Formula; Case; Theory; Remark; Result
methylated amorphous SiO2 with 2.8 × 10¹⁴ Si-CH3/cm² and 1.4 × 10¹⁴ OH/cm² (SiOCH model); "reaction O-[C3H9Si]* + MoO2Cl2 → O-MoOCl2(O[C3H9Si])* at a full inhibitor layer of (dimethylamino)trimethylsilane (bound by SiMe3(NMe2) + H* → SiC3H9* + C2H7N; 0.7 per nm²), supercell area 1.45 nm², p_gas = 10 Pa"; transition-state theory on ωB97M-V//r²SCAN+rVV10; "not checked against measurements; one patch of a glass that a learned potential made; the slab may have a lower form; with estimated vibrations"; base-10 logarithm of the unimolecular rate constant from the adsorbed state in s⁻¹ at 400 °C -0.5
OH-terminated amorphous Al2O3 (7.2 OH nm⁻²); "reaction O-H* + MoO2Cl2 → O-MoO2Cl* + HCl at a full inhibitor layer of ethanol (bound by EtOH + OH* → C2H5O* + H2O; 5.4 per nm²), supercell area 1.11 nm², p_gas = 10 Pa"; transition-state theory on HSE06-D3(BJ)//r²SCAN+rVV10; "not checked against measurements; one patch of a glass that a learned potential made; the slab has a lower form; with estimated vibrations"; base-10 logarithm of the unimolecular rate constant from the adsorbed state in s⁻¹ at 400 °C 8.7
monoclinic ZrO2(-111), hydroxylated (4.5 bridging OH per nm²); "reaction O-H* + Ru(tmm)(CO)3 → O-Ru(CO)3(tmm·H)* (Ru(tmm)(CO)3 = tricarbonyl(trimethylenemethane)ruthenium) at a full inhibitor layer of butanal (bound by butanal + H* → C4H9O*; 3.0 per nm²), supercell area 1.33 nm², p_gas = 10 Pa"; transition-state theory on optB88-vdW//r²SCAN+rVV10; "not checked against measurements; from a constrained structure, not a true saddle; the true top may be higher; with estimated vibrations"; base-10 logarithm of the unimolecular rate constant from the adsorbed state in s⁻¹ at 250 °C -1.3
OH-terminated amorphous TiO2 (4.1 OH nm⁻²); "reaction [C5H7O2]* + MoO2Cl2 → Cl* + [C5H7O2]MoO2Cl* at a full inhibitor layer of acetylacetone (enol) (bound by Hacac + OH* → C5H7O2* + H2O; 2.0 per nm²), less one molecule per cell,, supercell area 1.46 nm², p_gas = 10 Pa"; transition-state theory on rev-vdW-DF2//r²SCAN+rVV10; "not checked against measurements; one patch of a glass that a learned potential made; with estimated vibrations"; base-10 logarithm of the unimolecular rate constant from the adsorbed state in s⁻¹ at 400 °C 4.5
clean tungsten (110) surface; "reaction [C2H5S]* + HfCl4 → Cl* + [C2H5S]HfCl3* at a full inhibitor layer of ethanethiol (bound by EtSH → C2H5S* + ½ H2; 6.1 per nm²), less one molecule per cell,, supercell area 1.48 nm², p_gas = 10 Pa"; transition-state theory on optB88-vdW//r²SCAN+rVV10; "not checked against measurements; from a constrained structure, not a true saddle; the top may be a constrained point on the way into the layer; with estimated vibrations"; base-10 logarithm of the unimolecular rate constant from the adsorbed state in s⁻¹ at 250 °C 7.0
clean ruthenium (0001) surface; "reaction HfCp(NMe2)3 → Hf(C5H5)(NMe2)2* + NMe2* (HfCp(NMe2)3 = (cyclopentadienyl)tris(dimethylamido)hafnium) at a full inhibitor layer of pyridine (bound by pyridine → pyridine*; 2.5 per nm²), supercell area 1.57 nm², p_gas = 10 Pa"; transition-state theory on rev-vdW-DF2//r²SCAN+rVV10; "not checked against measurements; the inhibitors move aside, over an unknown barrier; with estimated vibrations"; base-10 logarithm of the unimolecular rate constant from the adsorbed state in s⁻¹ at 250 °C -8.0
amorphous HfO2 with 6.7 OH per nm²; "reaction O-H* + HfI4 → O-HfI3* + HI at a full inhibitor layer of butylphosphonic acid (bound by BuPO3H2 + OH* → PC4H10O3* + H2O; 3.3 per nm²), 1.19 nm² cell, gas at 10 Pa"; transition-state theory on ωB97M-V//r²SCAN+rVV10; "not checked against measurements; from a constrained structure, not a true saddle; one patch of a glass that a learned potential made; the true top may be higher; with estimated vibrations"; base-10 logarithm of the unimolecular rate constant from the adsorbed state in s⁻¹ at 250 °C 2.9
TiN (100), bare; "reaction Mo(PhEt)2 → Mo(PhEt)* + PhEt* (Mo(PhEt)2 = bis(ethylbenzene)molybdenum) at a full inhibitor layer of aniline (bound by aniline → C6H6N* + ½ H2; 4.5 per nm²), supercell area 1.78 nm², p_gas = 10 Pa"; transition-state theory on optB88-vdW//r²SCAN+rVV10; "not checked against measurements; a surface atom is drawn up, over an unknown barrier; from a constrained structure, not a true saddle; its electronic state is in doubt; with estimated vibrations"; base-10 logarithm of the unimolecular rate constant from the adsorbed state in s⁻¹ at 250 °C -39.7
clean copper (111) surface; "reaction SiH3(NiPr2) → C6H16NSi* + H* (by C-H scission; SiH3(NiPr2) = (diisopropylamino)silane) at a full inhibitor layer of butanethiol (bound by BuSH → C4H9S* + ½ H2; 6.1 per nm²), less one molecule per cell,, supercell area 1.48 nm², p_gas = 10 Pa"; transition-state theory on rev-vdW-DF2//r²SCAN+rVV10; "not checked against measurements; with estimated vibrations"; base-10 logarithm of the unimolecular rate constant from the adsorbed state in s⁻¹ at 250 °C -14.7
amorphous Si3N4 surface with 4.3 NH2 nm⁻² and 4.3 NH nm⁻²; reaction NH2* + toluidine → C7H8N* + NH3 (toluidine = p-toluidine), supercell area 1.16 nm², p_gas = 10 Pa; transition-state theory on rev-vdW-DF2//r²SCAN+rVV10; "this method missed its lab check on sticking probabilities; crowded by its periodic images; its edge-sharing tetrahedra may be unusually reactive; one patch of a glass that a learned potential made; the slab has a lower form; with estimated vibrations"; base-10 logarithm of the unimolecular rate constant from the adsorbed state in s⁻¹ at 250 °C -4.2
OH-covered Cu2O(100) (5.6 bridging OH per nm²), a model for native Cu oxide; "reaction O-[C6H11]* + Hf(NMe2)4 → O-Hf(NMe2)3* + [C6H11]NMe2 (Hf(NMe2)4 = tetrakis(dimethylamido)hafnium) at a full inhibitor layer of 3-hexyne (bound by hexyne + H* → C6H11*; 2.8 per nm²), supercell area 1.43 nm², p_gas = 10 Pa"; transition-state theory on optB88-vdW//r²SCAN+rVV10; "not checked against measurements; a higher saddle may lie on the way; from a constrained structure, not a true saddle; with estimated vibrations"; base-10 logarithm of the unimolecular rate constant from the adsorbed state in s⁻¹ at 250 °C -23.7
a-WO3 with 4.1 OH/nm² (W native oxide model); "reaction [C4H9O3P]H* + Ru(EtCp)2 → [C4H9O3P]Ru(EtCp)* + EtCpH (Ru(EtCp)2 = bis(ethylcyclopentadienyl)ruthenium) at a full inhibitor layer of butylphosphonic acid (bound by BuPO3H2 + OH* → PC4H10O3* + H2O; 1.4 per nm²), less one molecule per cell,, supercell area 1.46 nm², p_gas = 10 Pa"; transition-state theory on rev-vdW-DF2//r²SCAN+rVV10; "not checked against measurements; one patch of a glass that a learned potential made; with estimated vibrations"; base-10 logarithm of the unimolecular rate constant from the adsorbed state in s⁻¹ at 250 °C -8.5
H-covered Si0.5Ge0.5(100)-(2×1) in which both atoms of every dimer carry one H each; reaction Ge2H6 → GeH3* + GeH3* (opening one of the surface's Si-Ge bonds), supercell area 1.22 nm², p_gas = 10 Pa; transition-state theory on optB88-vdW//r²SCAN+rVV10; "r2SCAN+rVV10 missed its lab check on sticking probabilities; a lower path may exist; one random arrangement of the alloy; with estimated vibrations"; base-10 logarithm of the unimolecular rate constant from the adsorbed state in s⁻¹ at 250 °C -9.4
a-MoO3 with 4.1 OH/nm² (Mo native oxide model); reaction O-H* + HfCp2Cl2 → O-Hf(C5H5)Cl2* + CpH (HfCp2Cl2 = dichlorobis(cyclopentadienyl)hafnium), supercell area 1.46 nm², p_gas = 10 Pa; transition-state theory on rev-vdW-DF2//r²SCAN+rVV10; "this method missed its lab check on sticking probabilities; an upper limit; from a constrained structure, not a true saddle; one patch of a glass that a learned potential made; with estimated vibrations"; base-10 logarithm of the unimolecular rate constant from the adsorbed state in s⁻¹ at 250 °C 3.2
clean molybdenum (110) surface; "reaction MoOCl4 → MoOCl3* + Cl* at a full inhibitor layer of acetic acid (bound by AcOH → C2H3O* + O* + ½ H2; 3.9 per nm²), less one molecule per cell,, supercell area 1.54 nm², p_gas = 10 Pa"; transition-state theory on rev-vdW-DF2//r²SCAN+rVV10; "not checked against measurements; from a constrained structure, not a true saddle; with estimated vibrations"; base-10 logarithm of the unimolecular rate constant from the adsorbed state in s⁻¹ at 400 °C 12.2